Formula & Symmetry & Case & Method & Unoccupied surface-state position below the conduction band edge [eV] & Tensile surface stress τ averaged over in-plane directions [N/m] \\
\hline
Ca$_{2}$ZrS$_{4}$(010) surface & Pbam & S termination above Ca & r²SCAN & 0.22 & -0.3 \\
vanadium monoxide (VO) & Pmmn & (101)-oriented surface, VO termination above VO & r2SCAN+U & 1.46 & 2.3 \\
plutonium oxyfluoride (PuOF) & P4/nmm & (101)-oriented surface, OF termination above Pu & r²SCAN & 0.21 & 2.6 \\
Mg$_{2}$CdO$_{3}$(10$\bar{1}$1) surface & P$\bar{3}$m1 & a half-occupied layer of Cd termination above O & r²SCAN & 0.71 & 2.0 \\
MgMnSi$_{2}$O$_{6}$(010) surface & C2/c & MgO$_{2}$ termination above MnO$_{2}$ & r2SCAN+U & 0.22 & 1.0 \\
BaMnB$_{2}$O$_{5}$(100) surface & P2$_{1}$/c & O termination above Ba & r2SCAN+U & 0.71 & -1.2 \\
yttrium orthoaluminate (YAlO$_{3}$) & Cmcm & (100)-oriented surface, 2 O termination above Y & r²SCAN & 0.44 & 1.0 \\
zinc tin phosphide (ZnSnP$_{2}$) & P$\bar{4}$m2 & (110)-oriented surface, a half-occupied layer of P termination above ZnSn & r²SCAN & 0.32 & 1.0 \\
C$_{14}$H$_{28}$CoN$_{2}$O$_{12}$(100) surface & P$\bar{1}$ & H termination above C & r2SCAN+U+rVV10 & 0.32 & 0.2 \\
FeB$_{2}$O$_{4}$(010) surface & P$\bar{1}$ & O termination above B & r2SCAN+U & 0.19 & 0.4 \\
CaLaCrWO6 & Pc & (010) surface, ending in 2 O over Ca & r2SCAN+U & 0.10 & 0.7 \\
Cu$_{5}$O$_{4}$(PO$_{4}$)$_{2}$(120) surface & P$\bar{1}$ & a half-occupied layer of O termination above O, a half-occupied layer of O and CuO$_{2}$P & r²SCAN & 0.18 & 0.7 \\